Computed values

## Co3Mn (P4/mmm), (001) face
r2SCAN results
surface energy: 2.5 J m-2